Computed values

PBEsol predicts that the neutral Co vacancy (V<sub>Co</sub>) (site 3 of 3) in Fe-Co-Ni compound FeCo<sub>5</sub>Ni<sub>12</sub> (Cmmm, orthorhombic) (36-atom cell, from the pure elements) has a defect formation energy of 1.80 eV.

N12 gives the calcium magnesium selenide CaMg<sub>5</sub>Se<sub>6</sub> (C2/m, monoclinic) (remark: doubtful: it includes the strain energy of another functional's geometry) a heat of formation of -1.17 eV atom⁻¹.

SOGGA predicts that Al-site Ge (Ge<sub>Al</sub>) (next to 10 Al and 3 Co) in Co-Al compound Co<sub>2</sub>Al<sub>5</sub> (P6<sub>3</sub>/mmc, hexagonal) (1 in 20) has a substitution energy E<sub>sub</sub> of 0.51 eV.

HSE06 gives a (100) slab of lanthanum ruthenium selenide La<sub>5</sub>RuSe<sub>4</sub> (I4/m, tetragonal) (9.5 Å film) an electronic DOS in a window of about ±0.2 eV centered on the Fermi energy of 0.426 states/eV per atom.

HSE06 predicts that a neutral La vacancy in LaZnF5 (C2/c) (28-atom cell) has a theoretical largest spacing between adjacent energy levels near the Fermi level of 6.530 eV, a net μ<sub>spin</sub> per cell of 3 μ_B and a largest single-site spin moment (m<sub>max</sub>) of 0.452 μ_B.

PBEsol+D3(BJ) gives Pb substituting for In in InGaS3 (P61) (1 in 6) (remark: doubtful: it includes the strain energy of another functional's geometry) a substitution energy E<sub>sub</sub> of 1.32 eV.

r2SCAN+rVV10 gives a (100) slab of vanadium cobalt germanide VCoGe (Pnma, orthorhombic) (6.0 Å film) a specific surface energy of 2.27 J m⁻².

LDA gives the (010) surface of ScTa2Ru (Immm) (6.7 Å film) an electronic DOS in a window of about ±0.2 eV centered on the Fermi energy of 1.060 states/eV per atom.